Simulation summary

Crystal	Space group	Functional	Calculated electronic band gap [eV]
tetragonal Ta3As2	#83	BEEF-vdW	0.0